Computed values

formula	symmetry	system	theory	remark	result
CsVSe3	C222_1	neutral vanadium self-interstitial, calculated in a cell of 40 atoms	DFT (PBEsol)	doubtful: the moment doesn't fit the electron count, so bands are partly filled on this k-mesh	calculated gap between the highest occupied and lowest unoccupied levels 0.000 eV
InGa7P8	R3m	N substituting for P (site 8 of 8), 1 in 24	DFT (PBEsol)	-	calculated gap between the highest occupied and lowest unoccupied levels 0.198 eV
WMoSSe2Te	P3m1	-	optB88-vdW	-	calculated gap between the highest occupied and lowest unoccupied levels 0.000 eV
CaSb	P-62m	antimony-site bismuth (BiSb) (site 2 of 2), 1 out of 18	HSE06 hybrid DFT	-	calculated gap between the highest occupied and lowest unoccupied levels 0.000 eV
Hg8SeTe7	P-42m	mercury-site gallium (GaHg) (next to 1 Se and 3 Te), 6.25% Ga doping	HSE06 hybrid DFT	-	calculated gap between the highest occupied and lowest unoccupied levels 0.000 eV
MnCrF5	C2/c	Ga substituting for Mn, 1 in 4	DD-RSH-CAM	-	calculated gap between the highest occupied and lowest unoccupied levels 2.473 eV; total magnetization of the cell 28 Bohr magnetons; largest single-site spin moment (m_max) 4.459 Bohr magnetons
C15 PuAl2	-	neutral aluminum-site vacancy (VAl), calculated in a cell of 24 atoms	TM	doubtful: the cell isn't fully relaxed	calculated gap between the highest occupied and lowest unoccupied levels 0.000 eV
RuAl2	Fddd	Sr substituting for Ru, 1 in 8	MN12-SX	-	calculated gap between the highest occupied and lowest unoccupied levels 0.000 eV; largest single-site spin moment (m_max) 0.001 Bohr magnetons
AgAlS2	P3m1	aluminum-site germanium (GeAl), 11.1% Ge doping	HSE06 hybrid DFT	-	calculated gap between the highest occupied and lowest unoccupied levels 0.000 eV
K2TlFeO4	I-4	iron-site titanium (TiFe), 1 out of 4	BLYP	not the ground state	calculated gap between the highest occupied and lowest unoccupied levels 0.000 eV
HgCdSTe	R3m	-	HSE06 hybrid DFT	-	calculated gap between the highest occupied and lowest unoccupied levels 0.046 eV
In6NAs5	Cm	-	OFR2	-	calculated gap between the highest occupied and lowest unoccupied levels 0.030 eV
In2AlN3	P3m1	nitrogen-site oxygen (ON) (site 2 of 6), 1 out of 18	DFT (PBEsol)	-	calculated gap between the highest occupied and lowest unoccupied levels 0.000 eV
tetragonal Mg2CoH5	-	neutral antisite magnesium on the cobalt sublattice (MgCo), calculated in a cell of 32 atoms	r²SCANh	doubtful: the moment doesn't fit the electron count, so bands are partly filled on this k-mesh	calculated gap between the highest occupied and lowest unoccupied levels 0.000 eV; total magnetization of the cell 0.500 Bohr magnetons; largest single-site spin moment (m_max) 0.166 Bohr magnetons
BaCaAu2Sb2	P-3m1	-	HSE06 hybrid DFT	-	calculated gap between the highest occupied and lowest unoccupied levels 0.000 eV
CdC2O4	P21/c	B substituting for C, 1 in 8	r²SCAN+D4	-	calculated gap between the highest occupied and lowest unoccupied levels 1.328 eV